{"formula": "antipolar orthorhombic (Pbca) Hf₀.₂₅Zr₀.₇₅O₂ doped with 3.12 cat.% Ti", "case": "zero stress, one Zr₂₄Hf₇TiO₆₄ special quasirandom structure (SQS)", "xc": "LDA", "remark": "not checked against measurements", "shortest axis of the pseudocubic unit cell [angstrom]": 4.967, "median of the three pseudocubic lattice parameters [angstrom]": 5.016, "longest pseudocubic axis [angstrom]": 5.195}
{"formula": "SiO2 on 3C-SiC(001)", "case": "O atom (bonded to 2 Si at 1.62 Å with an angle of 170°; 5.0 Å into the amorphous SiO2 from the interface) in a stack", "xc": "PBEsol ΔSCF on HSE06 geometries", "remark": "atoms' shifts narrowly missed their lab check; one small model of the interface", "ΔEB(O 1s) referenced to the average line position inside the a-SiO₂ layer [eV]": 0.16, "initial-state ΔBE(O 1s) vs. mean line in the a-SiO₂ interior [eV]": 0.18, "final-state (relaxation) component of the O 1s chemical shift referenced to the mean peak position inside the amorphous SiO₂ [eV]": -0.02}
{"formula": "amorphous InGaZnO_x (In/Ga/Zn molar ratio 10/1/1)", "case": "O atom (of those within 4 Å) whose 1s level changes most at an O vacancy (charge +2)", "xc": "LAK on r2SCAN geometries", "remark": "such values missed their lab check; a learned potential made the glass; some sites aren't minima in HSE06; some sites include a lasting rearrangement of the glass", "site-averaged magnitude of C_Q for ¹⁷O coordinated to 3 In and 1 Zn (8 sites) [MHz]": 2.34, "site-averaged ¹⁷O quadrupolar coupling magnitude abs(C_Q) over 10 sites bonded to 4 In [MHz]": 2.28}
{"formula": "encounter complex in the gas-phase protolytic reaction of Ta(CH₃)₃Cl₂ with HCl yielding Ta(CH₃)₂Cl₃ and CH₄", "case": "in the singlet electronic state", "xc": "ωB97M-V//ωB97X-D3(BJ)", "remark": "not checked against measurements", "ΔH(298 K) relative to separated reactants [kJ/mol]": -11.3}
{"formula": "initially bare Al(111), then modified (added Cl: 14.5 per nm²)", "case": "recoil ejection of AlCl from the surface, kick along the outward normal to the group fragment of 1 Al and 1 Cl as a whole with ligands that it shared with its neighbours, which has 8 Al-Al and 1 Cl-Al bonds to the surface and whose Al lies 5.68 Å below the highest atom, 0.83 nm² cell at 0 K, one trajectory after a recoil of 11.31 eV, the departing fragment being the kicked atoms with any ligands that hung on them, less any that have broken away", "xc": "r2SCAN molecular dynamics", "magnetic moment within the departing fragment's atomic spheres at 114.27 fs [μB]": 0.00, "magnetic moment within the departing fragment's atomic spheres at 183.5 fs [μB]": 0.00, "magnetic moment within the departing fragment's atomic spheres at 231.84 fs [μB]": 0.00, "magnetic moment within the departing fragment's atomic spheres at 266.79 fs [μB]": 0.00, "magnetic moment within the departing fragment's atomic spheres at 305.74 fs [μB]": 0.00, "magnetic moment within the departing fragment's atomic spheres at 344.7 fs [μB]": 0.00}
{"formula": "GaN(0001) after 7.6 HCl per nm² adsorb on a surface having three Ga–NH₂ and one Ga–NH₃ per four top-layer Ga atoms", "case": "1.05 nm^2 surface supercell", "xc": "HSE06//r2SCAN+rVV10", "remark": "a rebuilt layer, which a real surface needn't reach; the polar slab has an unscreened field", "Ev of the slab's upper half relative to E_vac [eV]": -6.01, "lowest unoccupied eigenvalue of the upper half of the slab, aligned to the vacuum level [eV]": -2.06}
{"formula": "amorphous oxide of In and Ga in the atomic ratio 2:1", "case": "In atom (bonded to 5 O; to 6 O without the defect; 2.40 Å from the defect) at an O vacancy holding one H (charge +1; as H on metal; the missing O was bonded to 2 In and 1 Ga; nearest metals Ga at 1.9 Å, In at 2.1 Å, In at 2.4 Å, Ga at 3.0 Å and In at 3.1 Å)", "xc": "r2SCAN", "remark": "such values missed their lab check, which had only other elements; a learned potential made the glass", "¹¹⁵In NMR quadrupolar coupling parameter C_Q [MHz]": -209, "electric-field-gradient (EFG) asymmetry η": 0.73}
{"formula": "rutile TiO₂", "sg": "P4₂/mnm, No. 136", "case": "fluorine substitutional on oxygen paired with a fluorine substitutional on oxygen, charge 0, spin 1, about C2 symmetry, nucleus: Ti with 6 O at 1.91 to 2.00 Å, 3.56 Å from the atom with the most spin, mean of 2 alike", "xc": "DD-PBE0 on HSE06 geometries", "remark": "not checked against measurements", "⁴⁷Ti QCC [MHz]": -14.1}
{"formula": "surface reaction N₂H₄(ads) → 2 NH₂(ads) on Ru(10-15) with 1.8 EtCp per nm² coadsorbed", "case": "cell cross-section 1.69 nm^2", "xc": "r2SCAN+rVV10//rev-vdW-DF2", "remark": "the same calculation in rev-vdW-DF2 missed its lab check on clean surfaces' barriers", "forward barrier Ea,fwd, referenced to the adsorbed reactant [eV]": 0.23, "reverse barrier referenced to the products adsorbed separately [eV]": 3.16}
{"formula": "the reaction Ru(CH3CH(CH2)CH3)Cl(CO)3* → Ru(CH3C(CH2)CH3)Cl(CO)3* + H* on Al/Ru-terminated RuAl(110)", "xc": "r2SCAN+rVV10//rev-vdW-DF2", "remark": "the same calculation in rev-vdW-DF2 missed its lab check; a ligand is bound by another atom than usual; the slab's lower magnetic state isn't used", "forward barrier Ea,fwd, referenced to the adsorbed reactant [eV]": 1.21}
{"formula": "surface reaction MoCl₅_ads → MoCl₄_ads + Cl_ads on Mo(321) with 10.8 × 10¹⁴ cm⁻² of preadsorbed NH", "case": "cell cross-section 1.11 nm^2", "xc": "harmonic transition-state theory on optB88-vdW//rev-vdW-DF2", "remark": "the same calculation in rev-vdW-DF2 missed its lab check on clean surfaces' barriers; the layer rearranges into a higher form than its reference, and a lower one may exist; the saddle has no imaginary mode on a rigid slab; may be too fast, as any rise to the separated fragments isn't counted", "base-10 logarithm of the forward reaction rate constant in s⁻¹ at 200 °C": 10.1, "base-10 logarithm of the forward reaction rate constant in s⁻¹ at 300 °C": 10.5, "base-10 logarithm of the forward reaction rate constant in s⁻¹ at 400 °C": 10.8}
{"formula": "the reaction SiClCH2CHCH2* → CH2CHCH2* + SiCl* on Ni/Si-terminated NiSi(010) (axes b < a < c)", "xc": "RPBE//rev-vdW-DF2", "forward barrier Ea,fwd, referenced to the adsorbed reactant [eV]": 0.94}
{"formula": "α-cristobalite SiO2(101) with 4.9 single silanols per nm²", "case": "band of the antisymmetric Si-O stretch of O bonded to two Si (one mode per cell) at the reacting site before the step O-SiMe3* + ZrCl4 → O-ZrCl3* + SiMe3Cl (earlier: SiMe3(NMe2) binds at O-H and loses NMe2 as HNMe2), 1.6 nm² cell", "xc": "rev-vdW-DF2", "bond length averaged over the stretching bonds [angstrom]": 1.640}
{"formula": "amine-functionalized monoclinic HfO₂(001) (3.8 bridging NH₂ per nm², 3.8 bridging OH per nm²)", "case": "band of the antisymmetric N-H stretch of NH2 bonded to two Hf (one mode per cell) at the reacting site before the step N-H* + SiMe3(NMe2) → N-SiMe3* + HNMe2, supercell cross-section 1.1 nm²", "xc": "PBEsol", "bond length averaged over the stretching bonds [angstrom]": 1.024}
{"formula": "reactant complex of the gas-phase protolysis Sc(Me-amd)3 + H2O2 → Sc(Me-amd)2(OOH) + HMe-amd", "case": "singlet; HMe-amd: N,N'-dimethylacetamidine, Me-amd: N,N'-dimethylacetamidinate", "xc": "ωB97X-D3(BJ)", "r_H–N (bond formed during the reaction) [angstrom]": 1.68, "Mayer bond order of the H–N bond formed in the reaction": 0.07}
{"formula": "O vacancy with added H and OH near the interface of GeO2 on Ge(001)", "case": "0.4 Å deep in a-GeO₂, measured from interface 1", "xc": "HSE06", "remark": "one site in one model", "net spin polarization N↑ − N↓ in charge state +1 [μB]": 1, "max. Hirshfeld spin per atom (Ge, q = +1) [μB]": 0.45}